First-principles data

- non-crystalline SiO₂ with 4.1 surface OH groups per square nanometer, reaction OctPO3H2 → C8H18O3P* + H* (by O-H scission, opening one of the surface's Si-O bonds; OctPO3H2 = octylphosphonic acid), 2.90 nm² cell: HSE06-D3(BJ)//r²SCAN+rVV10 (remark: r2SCAN+rVV10 missed its lab check on barriers; a lower path may exist; one patch of a glass that a learned potential made; the slab has a lower form) activation barrier (from the adsorbed state) 0.73 eV, transition-state energy (relative to the separated reactants) -1.19 eV